DFT results

Compound; System; Functional; Remark; l = 0 component of the spin population in the atom's PAW augmentation sphere [electrons]; p-orbital spin population in the atom's PAW sphere [electrons]; d-projected spin population within the atomic PAW sphere [electrons]
amorphous indium zinc oxide with an atomic In:Zn ratio of 1:2; "In atom (neighbours O at 2.08, 2.12, 2.16, 2.17 and 2.22 Å; nearest metal In at 3.13 Å; 6.92 Å from the defect) at an O vacancy (charge +1; the missing O was bonded to 2 In and 2 Zn; nearest metals Zn at 2.1 Å, Zn at 2.2 Å, In at 2.3 Å, In at 2.6 Å and Zn at 3.3 Å)"; LAK on r2SCAN geometries; "a learned potential made the glass; it may ionize in a larger cell; this form is never the stable one in HSE06"; 0.005; 0.003; 0.001